* WC-type ZrS, (11-20) slab, film 6.9 angstroms in thickness: DFT (PBEsol) (remark: doubtful: it includes the strain energy of another functional's geometry) surface energy per unit area 1.89 J/m^2